First-principles data

At the LAK on r2SCAN geometries level, a Ga atom (bonded to 4 O; to 5 O without the defect; 3.94 Å from the defect) at interstitial H (charge -1; as a hydroxyl; nearest metals Ga at 2.6 Å, In at 2.7 Å, Ga at 2.8 Å, Ga at 2.9 Å and Ga at 3.2 Å) in a-InGaO (In:Ga = 1:5) (remark: such values missed their lab check; a learned potential made the glass; metals trap two of the electrons, and in HSE06 such forms are almost never as stable as charge +1; includes a lasting rearrangement of the glass) shows a nuclear quadrupole coupling constant C_Q of ⁷¹Ga of -31.9 MHz.

At the HSE06 on r2SCAN geometries level, a Ga atom (bonded to 5 O; 3.13 Å from the defect) at an O vacancy holding two H (charge +2; as one H on metal and a hydroxyl; the missing O was bonded to 3 Ga; nearest metals Ga at 1.8 Å, Ga at 1.8 Å, Ga at 2.3 Å, Ga at 2.9 Å and Ga at 3.3 Å) in amorphous Ga₂O₃ (a-Ga₂O₃) (remark: such values missed their lab check; a learned potential made the glass) shows a nuclear quadrupole coupling constant C_Q of ⁷¹Ga of -18.5 MHz.

At the LAK on r2SCAN geometries level, a Ga atom (bonded to 4 O; 3.70 Å from the defect) at an O vacancy holding two H (charge 0; as two H on metals; the missing O was bonded to 1 In and 2 Ga; nearest metals Ga at 1.8 Å, In at 2.2 Å, Ga at 2.4 Å, Ga at 3.4 Å and Ga at 3.8 Å) in a-InGaZnO (In:Ga:Zn = 2:3:1) (remark: such values missed their lab check; a learned potential made the glass) shows a nuclear quadrupole coupling constant C_Q of ⁷¹Ga of 16.0 MHz.

At the LAK on r2SCAN geometries level, a Ga atom (bonded to 5 O; to 4 O without the defect; 2.72 Å from the defect) at interstitial H (charge -1; as a hydroxyl; nearest metals Ga at 2.3 Å, Ga at 2.4 Å, Ga at 2.6 Å, Ga at 2.7 Å and Zn at 3.1 Å) in a-GaZnO (Ga:Zn = 5:1) (remark: such values missed their lab check; a learned potential made the glass; metals trap two of the electrons) shows a nuclear quadrupole coupling constant C_Q of ⁷¹Ga of -14.1 MHz.

According to r2SCAN meta-GGA, a Ga atom (bonded to 5 O; to 6 O without the defect; 3.60 Å from the defect) at interstitial H (charge -1; as H on metal; nearest metals In at 1.7 Å, In at 2.3 Å, Ga at 3.0 Å, In at 3.1 Å and Ga at 3.1 Å) in amorphous In-Ga oxide (In:Ga = 1:2) (remark: such values missed their lab check; a learned potential made the glass; usually not the lowest form at this charge) has a nuclear quadrupole coupling constant C_Q of ⁷¹Ga of 15.2 MHz and an EFG asymmetry parameter η of 0.44.